crystal & symmetry & method & result \\
\hline
Pt4Cu3 & I4/mmm & PET-MAD-S 1.6 (machine-learned potential) & elastic constant C44 87.04 GPa; Poisson's ratio (Hill average) 0.333; longitudinal speed of sound in a polycrystal 4.222 km/s; transverse speed of sound in a polycrystal 2.111 km/s; elastic Debye temperature 294.2 K \\
tetragonal ScZnBi & I4/mmm, tetragonal & DFT-PBEsol & volume 22.4 Å³ per atom \\